1. cubic lanthanum sesquioxide (space group Ia-3), Pt_i: DFT-HSE06 (remark: a lower state may be missing; spin-orbit coupling matters here, and is left out; less sure for a partly filled d or f shell; r2SCAN misplaces the host's 4f levels; the host's gap may be too narrow; this method missed its lab check) (4+/2+) defect level above the top of the valence band 1.46 eV, (4+/2+) defect level below the bottom of the conduction band 3.48 eV, (2+/0) defect level above the top of the valence band 2.17 eV, (2+/0) defect level below the bottom of the conduction band 2.78 eV
2. the reaction Al(N(CH3)2)Cl* → AlCl* + N(CH3)2* on Al/Ru-terminated RuAl(110): rev-vdW-DF2 r(Al···N) of the scissile bond in the transition structure 2.30 Å, absolute value of the transition-state imaginary frequency, frozen slab 118 cm-1, transition-state net Bader charge of the adsorbate 0.32 e, ZPE correction to the forward barrier -0.05 eV
3. freestanding Hf0.5Zr0.5O2 membrane with (001) faces and 6 cation layers, derived from the monoclinic P21/c polymorph, Hf and Zr in alternate planes, 2×1 cell, bare, doped with 2 Gd for Hf and 1 O vacancy per 53 Å² cell, dopants in the second cation layer at the face with the lower vacuum level before doping: one-shot HSE06 on r2SCAN+rVV10 orbitals and geometries (remark: not checked against measurements; includes a lasting rearrangement of the host) dopant solution energy (bixbyite Gd2O3 consumed, monoclinic HfO2 formed) 0.572 eV per Gd
4. Al2O3/GaN(0001), N atom (bonded to 3 Ga at 1.83 to 1.84 Å; 2.1 Å from the defect's centre; 4.2 Å into the GaN from the interface at the Ga face (0001) of GaN) at a Ga vacancy (charge -3; 3.4 Å into the GaN from the interface at the Ga face (0001) of GaN) in a stack: PBEsol ΔSCF on HSE06 geometries (remark: atoms' shifts narrowly missed their lab check; one small model of the interface; the glass has partly ordered; includes a wider rearrangement of the stack) change in the same atom's N 1s binding energy on introducing the defect -2.33 eV, N 1s core-level shift in the initial-state approximation, with respect to the same atom in the absence of the defect -2.38 eV, N 1s chemical shift due to final-state effects, relative to the same atom in the defect-free system 0.05 eV
5. amorphous Si3N4 with 4.3 NH2 and 4.3 NH per nm², etch step (*N)2SiF2 + HF(g) → (*N)SiF3 + *NH (HF breaking the Si-N back bond, with a neighbouring group of the surface as the proton's relay; once the site has reacted with 1 HF), at the Si that starts bonded to F at 1.59, F at 1.60, N at 1.72 and N at 1.73 Å, whose 1.73 Å bond breaks, 1.16 nm² cell: HSE06-D3(BJ)//r2SCAN+rVV10 (remark: not checked against measurements; one patch of a glass that a learned potential made; one site of one small amorphous model; the surface is metastable, as it has a lower form) binding energy of the reactant to the surface (negative if bound) -0.76 eV, energy of reaction from isolated reactants to product at the most favorable site sampled -1.39 eV
6. Al(N(CH3)2)(hfac) adsorbed on Al/Cu-terminated θ-CuAl2(101), hfac: hexafluoroacetylacetonate: rev-vdW-DF2 smallest bond length between Al of the adsorbate and Cu of the surface 2.36 Å, shortest Al_ads–Al_surf distance 2.79 Å, smallest bond length between N of the adsorbate and Al of the surface 2.03 Å, smallest bond length between O of the adsorbate and Al of the surface 1.95 Å, smallest bond length between C of the adsorbate and Al of the surface 2.12 Å, Al-N bond length of the adsorbed species 1.94 Å
7. reaction H2* → 2 H* on Ni/Si-terminated NiSi(111) precovered with 6.9 Cl per nm², surface cell area 1.16 nm²: rev-vdW-DF2 (remark: this method missed its lab check on clean surfaces' barriers; DFT didn't follow the whole path; it binds differently on the clean surface) transition-state energy relative to that on the clean surface, both referenced to the gas phase 0.39 eV
8. Ta2N (space group P-3m1), free-standing 0.81 nm diameter [2-1-10] nanowire, 12 atoms per repeat, as Ta8N4: RPBE on rescaled r2SCAN geometries maximum atomic magnetic moment 0.36 Bohr magnetons, min. on-site moment μ_min (negative if antiparallel to μ_max) -0.14 Bohr magnetons, Σμ_i over all atoms in the 12-atom cell 0.07 Bohr magnetons
9. a bilayer of GaSe-type GaInS2 (S-In-Ga-S from the bottom) on SnS2 with its upper layer shifted 1/6 of the cell's long diagonal from AbC CbbC stacking, sites lettered from the bottom, anions in capitals, strained to a common lattice, AbC AccA is at 1/3: r2SCAN+rVV10 (remark: not checked against measurements) energy relative to AbC AccA stacking 45.44 meV per unit cell, vertical separation between the closest atomic planes of neighboring layers 3.458 Å, dipole potential step (upper vacuum relative to lower vacuum) 421.4 mV
10. amorphous ternary oxide containing indium and zinc in a mole ratio of 1 to 2, Zn atom (with a share of the trapped electrons; neighbours O at 1.95, 1.99 and 2.08 Å; nearest metal Zn at 2.48 Å; 1.68 Å from the defect) at an O vacancy (charge 0; the missing O was bonded to 4 Zn; nearest metals Zn at 1.6 Å, Zn at 1.7 Å, Zn at 1.8 Å, Zn at 2.4 Å and Zn at 3.4 Å): LAK ΔSCF on r2SCAN geometries (remark: not checked against measurements; a learned potential made the glass) ΔBE(Zn 2p) relative to the Zn mean in the defect-free film -0.13 eV
11. gas-phase dissociative electron attachment e⁻ + Co(CO)(NO)(py) → Co(NO)(py)⁻ (rearranged) + CO, py: pyridine: B2GP-PLYP-D3(BJ)//ωB97X-D3(BJ) (remark: not checked against measurements) 0 K thermochemical limit for the reaction 0.15 eV
12. first intermediate in the aqueous cleavage of the Nb-N bond of NbO(OH)2-NHNbO(OH)2 (a cluster model of the oxidised surface of a nitride of Nb) by HF2⁻, 3 further explicit waters, etchant at 1 mol/L, a path on which the metal first binds the new group; at this point: with the bond whole and a new group other than water on the metal: ωB97M-V/SMD//B3LYP-D4 Wiberg bond index (WBI) for the Nb-N bond to the departing group 0.41, new-bond Nb–F Wiberg index 0.58
13. BiSbTe3 (space group P2/m), Li_i, ordered alloy: DD-RSH-CAM shortest Li–Te separation, defect charge +1 2.89 Å
14. diamond (carbon), Ti_C, M_tot = 0 μ_B at q = 0, M_tot = 1 μ_B at q = -1: HISS (remark: such values missed their lab check) emission linewidth at 0 K for electron capture by the 0 charge state 0.23 eV
15. the aqueous cleavage of the Ge-O bond of Ge(OH)3-OGe(OH)3 (a cluster model of GeO2) by H3PO4, 1 further explicit water, etchant at 1 mol/L, associative path: ωB97M-V/SMD//B3LYP-D4 (remark: this method missed its lab check) complexation free energy at 25 °C (reactant complex minus separated reactants) -7.6 kJ/mol, first transition-state free energy with respect to infinitely separated reactants (germanium–oxygen bond formation and hydrogen transfer, 25 °C) 16.7 kJ/mol, relative free energy ΔG of the adduct IM1 at 25 °C (separated reactants taken as zero) 14.2 kJ/mol, Gibbs free energy of the second intermediate (adduct) relative to the separated reactants at 25 °C 8.8 kJ/mol, Gibbs free energy change at 25 °C from the separated reactants to the third transition state (2 H transfers) 32.6 kJ/mol, free energy of adduct intermediate IM3 with respect to the isolated reactants at 25 °C 22.4 kJ/mol
16. Zn2SnO4 (P4122), with 12.5% of Sn replaced by Zr (1.5 × 10^21 cm^-3), neutral dopants arranged periodically, fixed undoped r2SCAN cell, without spin-orbit interaction: LAK on r2SCAN geometries (remark: the same calculation in HSE06 missed its lab check) computed shift in bandgap energy from the undoped to the doped crystal (host-like band edges) 0.179 eV
17. atomic N adsorbate on the Si termination of NbSi2(10-12) after preadsorption of Cl to an areal density of 3.9 atoms/nm², surface cell area 1.53 nm²: RPBE//rev-vdW-DF2 (remark: the same calculation in rev-vdW-DF2 missed its lab check on clean surfaces; the surface itself rearranges) change in adsorption energy relative to the clean surface (positive = weaker binding) -0.16 eV
18. amorphous ternary oxide containing indium and zinc in a mole ratio of 2 to 1, O atom (of a hydroxyl; neighbours In at 2.19 Å (which has 6 O), In at 2.23 Å (5 O), In at 2.23 Å (5 O); H at 0.986 Å; 0.99 Å from the defect) at interstitial H (charge +1; as a hydroxyl; nearest metals Zn at 2.3 Å, In at 2.6 Å, In at 2.7 Å, In at 2.7 Å and In at 2.8 Å): LAK on r2SCAN geometries (remark: such values missed their lab check; a learned potential made the glass; the structure isn't a minimum in HSE06) ¹⁷O quadrupole coupling C_Q (eQV_zz/h) -5.50 MHz, asymmetry ηQ of the quadrupole coupling tensor 0.56
19. W(110) (clean surface), O atom (in C5H7O2; bonded to C, and to 2 W of the surface) of the adsorbed product of the step Cu(acac)2 → Cu(acac)* + acac*, coverage 0.88 × 10¹⁴ cm⁻²: RPBE ΔSCF on r2SCAN+rVV10 geometries (remark: its lab check passed, but had no case like this; the product may have lower forms) binding energy of the O 1s photoemission line (zero at the Fermi level, calibrated using one measured line) 531.67 eV
20. bare (111) face of Al, one impact of a neutral 25 eV Ar atom, launched straight down at a 0 K slab, toward a spot 0.1 Å from the highest Al atom, on a line 0.10 Å from a top Al and 1.54 Å from another Al 2.5 Å below the top, depths counted down from the highest host atom, negative values lying above it: r2SCAN molecular dynamics (remark: one trajectory, not a mean) projectile depth at 68.5 fs -0.73 Å, projectile depth at 111.9 fs -0.83 Å, projectile depth at 154.7 fs -1.24 Å, projectile depth at 197.6 fs -1.89 Å, projectile depth at 256 fs -3.18 Å, projectile depth at 283.3 fs -3.87 Å
21. monoclinic hafnium(IV) oxide, N_i-Ta_Hf, charge -3, spin 1/2, about C1 symmetry, nucleus: N with 1 Ta at 2.10 Å, 3 Hf at 2.12 to 2.23 Å and 1 O at 2.38 Å, part of the defect, 2.1 Å from the atom with the most spin: r2SCAN on HSE06 geometries site spin magnetisation (Voronoi-cell integration) 0.035 electrons
22. zinc blende Al0.75Sc0.25N with Mg on 8.33% of the cation sites and Si on 8.33% of the cation sites, stress-free, one quasi-random Al28Sc12Si4Mg4N48 cell: DFT (LDA) (remark: the same calculation in HSE06 missed its lab check) computed energy gap (counting any defect levels) 2.34 eV
23. O-site C with added H close to the a-HfO2/a-InGaZnO4 interface, a-InGaZnO4 side of interface 2, d = 1.0 Å: DFT-r2SCAN (remark: one site in one model; one charge is only metastable; the passivant doesn't stay bonded at the defect; includes a wider rearrangement of the stack; an unsure charge correction; the same calculation in HSE06 missed its lab check) Fermi level above the amorphous InGaZnO4 VBM at which charge states +7 and +6 have equal formation energy 2.85 eV, Fermi level above the amorphous InGaZnO4 VBM at which charge states +5 and +4 have equal formation energy 3.31 eV
24. outward diffusion of silicon at the ferromagnetic Ni(100) surface, Si at 1.8 atoms/nm², initial state the most stable site 2.15–4.3 Å beneath the surface, final state the most stable surface site: BEEF-vdW on rescaled rev-vdW-DF2 geometries (remark: not checked against measurements; metastable, as a structure with a displaced host atom lies over 1 eV lower; the saddle leads to a state with a displaced host atom; not the effective barrier, as the route passes a lower minimum that would trap the atom) energy of the saddle point relative to the starting site, without zero-point energy 0.12 eV
25. gas-phase ion-pair formation e⁻ + IrCp(NCMe) → IrCp⁻ + MeCN⁺ + e⁻, NCMe: acetonitrile: B2GP-PLYP-D3(BJ)//ωB97X-D3(BJ) (remark: not checked against measurements) 0 K thermochemical limit for the reaction 14.19 eV
26. 4H-SiC (space group P63mc), Ga on Si's site next to interstitial O, in its lowest form at each charge: DFT-HSE06 (remark: the pair may not be bound; not checked against measurements) lowest of the three principal elastic dipole components, charge -1, Fermi level pinned to the VBM (positive = lattice dilation) 12.5 eV, elastic dipole P_mid (intermediate eigenvalue, positive for outward expansion of the crystal), charge -1, EF = VBM 13.3 eV, maximum principal elastic dipole, charge -1, EF − E_VBM = 0 (positive for expansion) 37.7 eV
27. freestanding Hf0.5Zr0.5O2 membrane with (101) faces and 8 cation layers, derived from the monoclinic P21/c polymorph, interleaved Hf and Zr planes, top and bottom surfaces each with 2 H2O adsorbed per 41 Å² cell: r2SCAN+rVV10 (remark: not checked against measurements) relative change in interlayer spacing from the bulk value for cation layers 1 and 2 (layer 1 at the surface, mean of the two faces) -5.6 %, relative change in interlayer spacing from the bulk value for cation layers 2 and 3 (layer 1 at the surface, mean of the two faces) 3.7 %, relative change in interlayer spacing from the bulk value for cation layers 3 and 4 (layer 1 at the surface, mean of the two faces) -0.8 %, relative change in interlayer spacing from the bulk value for cation layers 4 and 5 (layer 1 at the surface, mean of the two faces) 2.4 %
28. reaction MoHCp(CO)3* → MoHCp(CO)2* + CO* on Mo(110) precovered with 9.1 CO per nm², surface cell area 1.75 nm²: harmonic transition-state theory on RPBE//rev-vdW-DF2 (remark: the saddle has no imaginary mode on a rigid slab; any barrier to entering the layer is left out; may be too fast, as any rise to the separated fragments isn't counted) log₁₀ of the reaction probability per gas-surface collision at 300 °C, without blocking by the layer -5.0
29. Cu(111) (clean surface), C atom (bonded to O and 2 Co; one of 2 alike) of intact adsorbed Co2(CO)8, coverage 1.14 × 10¹⁴ cm⁻²: PBEsol ΔSCF on r2SCAN+rVV10 geometries (remark: its lab check passed, but had no case like this; at best metastable, as a reacted form is lower) binding energy of the C 1s photoemission line (zero at the Fermi level, calibrated using one measured line) 286.04 eV
30. zinc-blende gallium monophosphide, V_P, M_tot = 0 μ_B at q = -1, M_tot = 1 μ_B at q = -2: HISS (remark: one charge is never the lowest (negative U); such values missed their lab check) reorganisation energy λ for q = -1, starting at the q = -2 equilibrium geometry 0.31 eV, mean number of phonons emitted (Huang–Rhys factor) on relaxing in charge state -1 from the charge -2 geometry 20, effective mode energy in charge state -1, one-dimensional -1/-2 configuration coordinate 15 meV, reorganisation energy λ for q = -2, starting at the q = -1 equilibrium geometry 0.26 eV, mean number of phonons emitted (Huang–Rhys factor) on relaxing in charge state -2 from the charge -1 geometry 18, effective mode energy in charge state -2, one-dimensional -1/-2 configuration coordinate 14 meV
31. α-cristobalite SiO2(101) with 4.9 single silanols per nm², reaction O-H* + O-Sn(NMe2)3* → (O)2Sn(NMe2)2* + HNMe2 (later ligand exchange; following O-H* + Sn(NMe2)4 → O-Sn(NMe2)3* + HNMe2; the grafted Sn is bonded to one O of the surface), 1.63 nm² cell: r2SCAN+rVV10 (remark: the saddle covers only a later part of the step) transition-state shift in the cell's outward dipole with respect to the surface before the reaction step -0.07 e Å
32. SiH3SiH2 on Si-terminated tetragonal WSi2(112) with 16.9 preadsorbed F atoms per nm², surface cell area 1.24 nm²: r2SCAN+rVV10//rev-vdW-DF2 (remark: the same calculation in rev-vdW-DF2 missed its lab check on clean surfaces; the surface itself rearranges; the layer rearranges into a lower form than its reference; may include a further rebuilding of the surface) ΔEf [SiH4(g)/H2(g) reference] 0.43 eV, change in adsorption energy relative to the clean surface (positive = weaker binding) 1.44 eV